O1 Pt2 S5 Si2 (Cm, #8) by DFT (LDA) (remark: doubtful: it includes the strain energy of another functional's geometry) => energy of mixing from PtSiS3 and PtSiO3 in the C2/m structure -16.28 meV/atom